DFT results

Calculations on a Ga atom (bonded to 4 O; 1.85 Å from the defect) at an O vacancy (charge +2; the missing O was bonded to 2 Ga and 1 Zn; nearest metals Ga at 1.9 Å, Ga at 2.0 Å, Zn at 2.0 Å, Zn at 3.2 Å and Ga at 3.3 Å) in a-GaZnO (Ga:Zn = 2:1) with LAK on r2SCAN geometries (remark: such values missed their lab check; a learned potential made the glass; includes a lasting rearrangement of the glass) yield a quadrupole interaction constant C_Q of the ⁷¹Ga nucleus of -15.1 MHz. Calculations on a Ga atom (bonded to 5 O; 3.89 Å from the defect) at interstitial H (charge -1; as H on metal; nearest metals Ga at 1.7 Å, In at 2.1 Å, Zn at 3.5 Å, Ga at 3.6 Å and Ga at 3.8 Å) in amorphous In-Ga-Zn oxide (In:Ga:Zn = 1:2:1) with r²SCAN (remark: such values missed their lab check; a learned potential made the glass; usually not the lowest form at this charge; includes a lasting rearrangement of the glass; the sign means little, as η is near 1) yield a quadrupole interaction constant C_Q of the ⁷¹Ga nucleus of -9.5 MHz and a quadrupole asymmetry parameter η of 0.95. With r2SCAN with semicore states, we obtain for a Ga atom (bonded to 4 O at 1.82 to 1.88 Å) (the higher in coupling of 2 such) in amorphous mixed oxide of indium, gallium and zinc in the atomic proportions 2:1:2 (defect-free, quenched sample 5) (remark: such values missed their lab check; a learned potential made the glass) a quadrupole interaction constant C_Q of the ⁷¹Ga nucleus of 20.9 MHz. With LAK on r2SCAN geometries, we obtain for a Ga atom (bonded to 4 O; to 5 O without the defect; 2.38 Å from the defect) at an O vacancy (charge +2; the missing O was bonded to 3 Ga; nearest metals Ga at 2.2 Å, Ga at 2.3 Å, Ga at 2.4 Å, Ga at 2.9 Å and Ga at 3.3 Å) in a-GaZnO (Ga:Zn = 5:1) (remark: such values missed their lab check; a learned potential made the glass) a quadrupole interaction constant C_Q of the ⁷¹Ga nucleus of 15.0 MHz. Calculations on a Ga atom (bonded to 4 O; 3.80 Å from the defect) at an O vacancy (charge +2; the missing O was bonded to 1 In, 1 Ga and 1 Zn; nearest metals Zn at 2.2 Å, In at 2.4 Å, Ga at 2.7 Å, Ga at 3.2 Å and Ga at 3.8 Å) in amorphous mixed oxide of indium, gallium and zinc in the atomic proportions 1:4:1 with HSE06 on r2SCAN geometries (remark: such values missed their lab check; a learned potential made the glass) yield a quadrupole interaction constant C_Q of the ⁷¹Ga nucleus of 12.3 MHz. With HSE06 on r2SCAN geometries, we obtain for a Ga atom (bonded to 4 O; 3.18 Å from the defect) at interstitial H (charge +1; as a hydroxyl; nearest metals Zn at 2.4 Å, Zn at 2.5 Å, Zn at 2.7 Å, Zn at 2.8 Å and Ga at 3.1 Å) in amorphous mixed oxide of indium, gallium and zinc in the atomic proportions 3:1:2 (remark: such values missed their lab check; a learned potential made the glass) a quadrupole interaction constant C_Q of the ⁷¹Ga nucleus of 23.7 MHz. Calculations on a Ga atom (bonded to 5 O at 1.86 to 2.01 Å) in amorphous-phase Ga$_{2}$O$_{3}$ (defect-free, quenched sample 8) with LAK on r2SCAN geometries (remark: such values missed their lab check; a learned potential made the glass) yield a quadrupole interaction constant C_Q of the ⁷¹Ga nucleus of 10.7 MHz. Calculations on a Ga atom (bonded to 5 O; 3.03 Å from the defect) at interstitial H (charge -1; as H on metal; nearest metals In at 1.8 Å, Ga at 2.5 Å, Ga at 2.7 Å, Ga at 2.9 Å and Ga at 3.0 Å) in a-InGaO (In:Ga = 1:5) with r²SCAN (remark: such values missed their lab check; a learned potential made the glass; usually not the lowest form at this charge) yield a quadrupole interaction constant C_Q of the ⁷¹Ga nucleus of -17.1 MHz and a quadrupole asymmetry parameter η of 0.76.